AlB5As6 (Amm2); PBE+D3(BJ); volume per atom 18.6 Å³ per atom
NbHf5CN5 (P3m1, #156); PET-OMat-S (machine-learned potential); elastic stiffness c44 175.4 GPa; Poisson's ratio from the Hill-averaged bulk and shear moduli 0.261; polycrystalline longitudinal sound velocity 5.958 km s⁻¹; shear sound speed (polycrystalline) 3.390 km s⁻¹; Debye temperature from elastic wave velocities 494.0 K
Bi3Sb3SeS2Te6, sheet, +0.8% biaxial strain in its plane; PBE+D3(BJ); E_strain 0.985 meV/atom; average in-plane stress σ_2D (+ tensile, − compressive) 0.631 N/m
Nb2Hf4CN5 (P-3m1, #164); PW91; volume per atom 11.6 Å³ per atom
MnCaF4 (I4/mcm, #140), biaxially strained by -2.4% in the (001) plane; SevenNet-l3i5 (machine-learned potential); E_strain 7.092 meV/atom; average in-plane stress (tensile positive) -3.698 GPa
Ta2ScAlO8 (P2, #3); PBEsol; calculated electronic band gap 3.52 eV
tantalum disulphide (TaS2), sheet, +1.5% in-plane biaxial strain; PET-MAD-S 1.6 (machine-learned potential) (remark: without LO-TO splitting); highest-frequency Γ mode without LO–TO splitting 352 cm^-1
SnGe10Si (Pm, #6), [001], [010] shear strain component = +1.5%; PET-OMAD-S (machine-learned potential); E_strain 0.547 meV/atom; shear stress σ_s 0.486 GPa